[LAK on r2SCAN geometries] amorphous InGaZnO4 cooled from the melt at 270 K/ps, O atom (bonded to 1 In, 1 Ga and 1 Zn; 3.39 Å from the defect) at interstitial H (charge -1; as a hydroxyl; nearest metals Ga at 2.3 Å, Ga at 2.8 Å, In at 3.3 Å, In at 3.3 Å and In at 3.6 Å) (remark: such values missed their lab check; a learned potential made the glass; metals trap two of the electrons, and in HSE06 such forms are almost never as stable as charge +1): ¹⁷O quadrupolar coupling constant C_Q = 3.96 MHz
[PBEsol ΔSCF on r2SCAN+rVV10 geometries] dried amorphous SiO2 substrate with exposed, strained silicon sites and 1.4 × 10¹⁴ free OH groups per cm², C atom (in C3H6O; bonded to O and 2 C, and to O of the surface) of reacted acetone (inserted into a surface Si-O bond), adsorbate coverage of 0.69 per nm² (remark: not checked against measurements; one small patch, and a learned potential made the glass; the surface is metastable, as it has a lower form; other products may be lower): core-level C 1s binding-energy shift (relative to C bonded to O and 2 C in gaseous acetone) = 0.38 eV